DFT results

(0001)-oriented β-Si₃N₄ surface exposing 6.0 Si-H sites/nm² and 6.0 NH sites/nm², tetrakis(dimethylamido)hafnium adsorbed, 1.50 nm² cell, gas at 10 Pa
functional: transition-state theory on ωB97M-V//r2SCAN+rVV10
remark: not checked against measurements
base-10 logarithm of the equilibrium fractional coverage of the intact adsorbate at 250 °C, without reactions: -8.0

hydroxylated wurtzite ZnO(0001) (5.6 bridging OH/nm²), MoCl5 adsorbed, 1.08 nm² cell, gas at 10 Pa
functional: transition-state theory on r2SCAN+rVV10
remark: not checked against measurements; includes a rearrangement of the surface; the polar slab has an unscreened field
base-10 logarithm of the equilibrium fractional coverage of the intact adsorbate at 250 °C, without reactions: 0.0

bare ruthenium(0001), bis(ethylcyclopentadienyl)ruthenium adsorbed on a full inhibitor layer of (dimethylamino)dimethyl(3,3,3-trifluoropropyl)silane (bound by SiMe2(C2H4CF3)(NMe2) → SiC7H15NF3* + ½ H2; 1.9 per nm²), less one molecule per cell,, 1.57 nm² cell, gas at 10 Pa
functional: transition-state theory on optB88-vdW//r2SCAN+rVV10
remark: not checked against measurements; with estimated vibrations
base-10 logarithm of the equilibrium fractional coverage of the intact adsorbate at 250 °C, without reactions: 0.0

amorphous SiO₂ with 4.1 OH/nm², Co(CO)3(NO) adsorbed, 1.45 nm² cell, gas at 10 Pa
functional: transition-state theory on ωB97M-V//r2SCAN+rVV10
remark: not checked against measurements; its electronic state is in doubt; one patch of a glass that a learned potential made; the slab has a lower form
base-10 logarithm of the equilibrium fractional coverage of the intact adsorbate at 250 °C, without reactions: -7.8

amorphous HfO2 with 6.7 OH per nm², trimethylindium adsorbed on a full inhibitor layer of aniline (bound by aniline + OH* → C6H6N* + H2O; 4.2 per nm²), less one molecule per cell,, 1.19 nm² cell, gas at 10 Pa
functional: transition-state theory on rev-vdW-DF2//r2SCAN+rVV10
remark: not checked against measurements; one patch of a glass that a learned potential made; with estimated vibrations
base-10 logarithm of the equilibrium fractional coverage of the intact adsorbate at 250 °C, without reactions: -7.1

bare iridium(111), MoO2Cl2 adsorbed on a full inhibitor layer of aniline (bound by aniline → aniline*; 1.3 per nm²), 1.59 nm² cell, gas at 10 Pa
functional: transition-state theory on r2SCAN+rVV10
remark: not checked against measurements; with estimated vibrations
base-10 logarithm of the equilibrium fractional coverage of the intact adsorbate at 400 °C, without reactions: 0.0

a-Si₂N₂O (NH₂: 1.7 nm⁻², OH: 3.4 nm⁻², NH: 3.4 nm⁻²), MoCl5 adsorbed, 1.18 nm² cell, gas at 10 Pa
functional: transition-state theory on r2SCAN+rVV10
remark: not checked against measurements; includes a surface proton's move; one patch of a glass that a learned potential made; the slab has a lower form
base-10 logarithm of the equilibrium fractional coverage of the intact adsorbate at 250 °C, without reactions: -1.3

amorphous MoO₃ with an OH density of 4.1 nm⁻², as a model of native Mo oxide, H2 adsorbed on a full inhibitor layer of acetic acid (bound by AcOH + OH* → C2H3O2* + H2O; 4.1 per nm²), 1.46 nm² cell, gas at 10 Pa
functional: transition-state theory on ωB97M-V//r2SCAN+rVV10
remark: r2SCAN+rVV10 missed its lab check on layers' densities and losses; one patch of a glass that a learned potential made; the reference surface relaxed to a lower form
base-10 logarithm of the equilibrium fractional coverage of the intact adsorbate at 250 °C, without reactions: -7.7

clean c-TaN(100), distorted, HfCl4 adsorbed on a full inhibitor layer of 3-hexyne (bound by hexyne → C6H9* + ½ H2; 3.2 per nm²), 1.54 nm² cell, gas at 10 Pa
functional: transition-state theory on optB88-vdW//r2SCAN+rVV10
remark: not checked against measurements; its electronic state is in doubt; the ideal slab's distortion is peculiar to this cell; with estimated vibrations
base-10 logarithm of the equilibrium fractional coverage of the intact adsorbate at 250 °C, without reactions: -7.7

bare copper(110), bis(ethylcyclopentadienyl)ruthenium adsorbed on a full inhibitor layer of (dimethylamino)trimethylsilane (bound by SiMe3(NMe2) → SiC5H14N* + ½ H2; 1.9 per nm²), 1.08 nm² cell, gas at 10 Pa
functional: transition-state theory on r2SCAN+rVV10
remark: not checked against measurements; with estimated vibrations
base-10 logarithm of the equilibrium fractional coverage of the intact adsorbate at 250 °C, without reactions: -7.1

TiN(111) surface with 1 ML of F at the lattice positions of the next N layer, (cyclopentadienyl)tris(dimethylamido)hafnium adsorbed, 0.93 nm² cell, gas at 10 Pa
functional: transition-state theory on rev-vdW-DF2//r2SCAN+rVV10
remark: not checked against measurements
base-10 logarithm of the equilibrium fractional coverage of the intact adsorbate at 250 °C, without reactions: -10.2

bare molybdenum(110), H2 adsorbed on a full inhibitor layer of benzenethiol (bound by PhSH → C6H5S* + ½ H2; 2.0 per nm²), 1.54 nm² cell, gas at 10 Pa
functional: transition-state theory on optB88-vdW//r2SCAN+rVV10
remark: r2SCAN+rVV10 missed its lab check on layers' densities and losses; includes a rearrangement of the surface
base-10 logarithm of the equilibrium fractional coverage of the intact adsorbate at 250 °C, without reactions: -8.7